First-principles data

The reaction O-Ta(NMe2)4* + H → O-Ta(NMe2)3(NMeCH2)* + H2 (hydrogen abstraction by a radical; following O-H* + Ta(NMe2)5 → O-Ta(NMe2)4* + HNMe2; the grafted Ta is bonded to one O of the surface) on α-cristobalite SiO2(101) terminated by 4.9 non-geminal single silanol groups per nm² (1.63 nm² slab cell) was studied in transition-state theory on RPBE//r2SCAN+rVV10 (remark: not checked against measurements), where its log10 r (r in s⁻¹ per free site), from the gas phase at 1 Torr and 200 °C equals 5.7, its log10 r (r in s⁻¹ per free site), from the gas phase at 1 Torr and 300 °C equals 5.6 and its log10 r (r in s⁻¹ per free site), from the gas phase at 1 Torr and 400 °C equals 5.6.